Formula & Method & Remark & Result \\
\hline
gas-phase reaction CH2CHCHCCH2 → CH2CCHCCH + H2 & RPBE//PBE0-D3(BJ) & not checked against measurements & enthalpy change for the reaction at 298 K 173.7 kJ mol⁻¹ \\
protonolysis reaction BCl$_{3}$(g) + CH$_{3}$CH(CH$_{3}$)OH(g) → BCl$_{2}$OCH(CH$_{3}$)$_{2}$(g) + HCl(g) & PW6B95-D3(BJ)//ωB97X-D3(BJ) & - & molar reaction enthalpy Δ$_{r}$H at T = 298 K -70.2 kJ mol⁻¹ \\